Calculated properties

Ir(acac)3-based thermal ALD of iridium on iridium (100) with N2H4 as the reactant gas, doses: 10 Pa for 2 s then 100 Pa for 10 s, with 5 s purges, acac: acetylacetonate / a mean-field microkinetic model on rev-vdW-DF2 (worse than guessing on published processes) (remark: this model missed its lab check; the model has no sink for the precursor's carbon, so any that stays limits growth; no sign that the precursor is stable; saturation is unsure, as dense layers rebuild the surface; rests on which adsorbates are assumed to crowd each other; the precursor may go on decomposing, so the real window may end far lower; the film may be impure) / atomic layer deposition window, upper temperature (scanned 50–400 °C): 400 °C
three-step thermal ALD of Mo on the Mo(321) surface with sequential Mo(C6H6)2, O2 and H2 exposures, doses: 10 Pa for 2 s then 100 Pa for 10 s then 100 Pa for 10 s, with 5 s purges / a mean-field microkinetic model on RPBE//rev-vdW-DF2 (worse than guessing on published processes) (remark: this model missed its lab check; every site acts as a step edge in the model; the precursor already loosens a ligand as it lands; the model has no sink for the precursor's carbon, so any that stays limits growth; no sign that the precursor is stable; saturation is unsure, as dense layers rebuild the surface; the window has gaps) / atomic layer deposition window, upper temperature (scanned 50–400 °C): 400 °C
three-step thermal ALD of Pt on the Pt(111) surface with sequential Pt(CH3)2(CO)2, O2 and CH3OH exposures, doses: 10 Pa for 2 s then 100 Pa for 10 s then 100 Pa for 10 s, with 5 s purges / a mean-field microkinetic model on RPBE//rev-vdW-DF2 (worse than guessing on published processes) (remark: this model missed its lab check; the model has no sink for the precursor's carbon, so any that stays limits growth; no sign that the precursor is stable; saturation is unsure, as dense layers rebuild the surface) / atomic layer deposition window, upper temperature (scanned 50–400 °C): 400 °C
thermal ALD of PtSi on Si-terminated PtSi(011) (b < a < c setting) using Pt(CH2CHCH2)2 followed by SiH3N(CH3)2, doses: 10 Pa for 2 s then 100 Pa for 10 s, with 5 s purges / a mean-field microkinetic model on optB88-vdW//rev-vdW-DF2 (worse than guessing on published processes) (remark: this model missed its lab check; growth from the precursor alone may be false; the model has no sink for the precursor's carbon, so any that stays limits growth; no sign that the precursor is stable; saturation is unsure, as dense layers rebuild the surface; a dose's limit may be the assumed depth at some temperatures; near this end, a gap in growth may be false, as a full layer can jam in the model) / atomic layer deposition window, upper temperature (scanned 50–400 °C): 175 °C
thermally driven ALD of nickel on nickel (111) with Ni(C5H7O2)2, CH3CH2I and H2 dosed in that order, doses: 10 Pa for 2 s then 100 Pa for 10 s then 100 Pa for 10 s, with 5 s purges, acac: acetylacetonate / a mean-field microkinetic model on rev-vdW-DF2 (worse than guessing on published processes) (remark: this model missed its lab check; may miss an oxide, with no Hubbard U; the model has no sink for the precursor's carbon, so any that stays limits growth; no sign that the precursor is stable; the precursor may go on decomposing, so the real window may end far lower; the film may be impure) / atomic layer deposition window, upper temperature (scanned 50–400 °C): 400 °C